First-principles data

Compound, System, Theory, Remark, Relative enthalpy at 298 K (vs. separated reactants) [kJ/mol]
the reactant complex of the gas-phase reaction Al(CH3)3 + HOSiH2OSiH2OH → Al(OSiH2OSiH2OH)(CH3)2 + CH4, singlet; path: proton relay through the neighboring OH; second reactant: a molecular model of a pair of neighbouring silanols; surface modeled: silica, PW6B95-D3(BJ)//ωB97X-D3(BJ), not checked against measurements, -77.4